r2SCAN+SOC predicts that a neutral Ga vacancy (next to 4 Ga, 2 Hf and 6 Ti) in HfTi5Ga6 (space group Immm) (36-atom cell) has a density of electronic states g(E) within roughly 0.4 eV on either side of the Fermi level of 0.676 states/eV per atom.

rVV10 gives a neutral H interstitial in Zr3SeTe5 (space group P3m1) (36-atom cell) a density of electronic states g(E) within roughly 0.4 eV on either side of the Fermi level of 0.307 states/eV per atom.

SCAN gives AlNb₃C₂N₂ (space group P3m1) a density of electronic states g(E) within roughly 0.4 eV on either side of the Fermi level of 0.456 states/eV per atom.

PBEsol gives Pt substituting for Ru in Ru2AlSi (space group P4/mmm) (1 in 16) (remark: doubtful) a density of electronic states g(E) within roughly 0.4 eV on either side of the Fermi level of 0.325 states/eV per atom.

r2SCAN+SOC gives Rh replacing Al (RhAl) in AlTi₂N (space group P6₃/mmc) (with 12.5% rhodium) a density of electronic states g(E) within roughly 0.4 eV on either side of the Fermi level of 0.432 states/eV per atom.

TM gives P replacing C (PC) (site 3 of 3) in Ti₄Hf₄C₅ (space group R3m) (1 of 10 replaced) a density of electronic states g(E) within roughly 0.4 eV on either side of the Fermi level of 0.444 states/eV per atom.

v2-sregTM gives a neutral interstitial N atom (Nᵢ) in GaPd₁₂Mg₃ (space group P4/mmm) (32-atom supercell) a density of electronic states g(E) within roughly 0.4 eV on either side of the Fermi level of 0.743 states/eV per atom.

mBEEF predicts that In₂Pd₄LaSr₉ (space group C2/m) (distant dopant pair) has a density of electronic states g(E) within roughly 0.4 eV on either side of the Fermi level of 0.610 states/eV per atom.